DFT results

r²SCAN+rVV10 run on a-SiO2 with a surface OH coverage of 4.1 per nm², tricarbonyl(2,3-dimethylbutadiene)ruthenium adsorbed on a full inhibitor layer of (dimethylamino)trimethylsilane (bound by SiMe3(NMe2) + H* → SiC3H9* + C2H7N; 2.8 per nm²), less one molecule per cell,, surface cell area 1.45 nm² (remark: one patch of a glass that a learned potential made; the slab has a lower form) finished: closest approach of the molecule's H to any surface Si atom = 2.96 Å, Δz of the precursor's Ru from the undisturbed layer's top heavy atom, positive above it = 1.8 Å, net Bader charge on the adsorbed molecule = -0.01 e
r²SCAN+rVV10 run on amorphous Si3N4 with 4.3×10¹⁴ cm⁻² NH2 and 4.3×10¹⁴ cm⁻² NH, (1-ethyl-1,4-cyclohexadiene)(ethylbenzene)ruthenium adsorbed on a full inhibitor layer of butanal (bound by butanal → C4H8O*; 0.9 per nm²), surface cell area 1.16 nm² (remark: one patch of a glass that a learned potential made; the slab has a lower form) finished: closest approach of the molecule's H to any surface Si atom = 2.83 Å, Δz of the precursor's Ru from the undisturbed layer's top heavy atom, positive above it = -1.5 Å, net Bader charge on the adsorbed molecule = 0.00 e